titanium diffusion along the (11-23)[1-100] symmetric tilt grain boundary in hexagonal close-packed ruthenium by r2SCAN (remark: this method missed its lab check) → energy penalty for substitutional occupancy by Ti relative to its most stable state there 0.00 eV, excess energy of the Ti_Ru–V_Ru defect complex over the most favorable Ti state there 1.55 eV, relative energy of the Ti interstitial or interstitialcy, referenced to the most stable Ti state there 1.76 eV
grain-boundary diffusion of Ti in the bcc Mo Σ13 (510)[001] symmetric tilt boundary by RPBE (remark: the same calculation in r2SCAN missed its lab check) → energy penalty for substitutional occupancy by Ti relative to its most stable state there 0.00 eV, excess energy of the Ti_Mo–V_Mo defect complex over the most favorable Ti state there 1.15 eV, relative energy of the Ti interstitial or interstitialcy, referenced to the most stable Ti state there 1.44 eV